DFT results

formula, system, theory, remark, "binding energy of the Ti 2p3/2 photoemission line (zero at the Fermi level, calibrated using one measured line) [eV]"
clean C54-TiSi2(001), "surface Ti atom (bonded to 7 Si, and to N of the adsorbate; 0.1 Å above the adsorbate-free surface's top heavy atom) beside reacted Ti(NEtMe)4 (split into C9H24N3Ti (on Si and Ti) and C3H8N (on Ti)), surface coverage 0.64 nm⁻²", PBEsol ΔSCF on r²SCAN+rVV10 geometries, "its lab check passed, but had no case like this; the thin slab distorts; the surface is metastable, as it has a lower form; its calibration, in a metal, may not carry over; other products may be lower", 453.90
clean TiN(100), "surface Ti atom (bonded to 5 N, and to Cl of the adsorbate; 0.1 Å above the adsorbate-free surface's top heavy atom; one of 2 alike) beside reacted SOCl2 (split into OS (on Ti) and 2 × Cl (on Ti)), surface coverage 0.86 nm⁻²", r²SCAN ΔSCF on r²SCAN+rVV10 geometries, "its lab check passed, but had no case like this; its calibration, in a metal, may not carry over; other products may be lower", 455.33